Calculated properties

Q: What does HSEsol give for MoReTe4 (P-6m2)?
A: The magnetic moment is 0.17 μB/atom.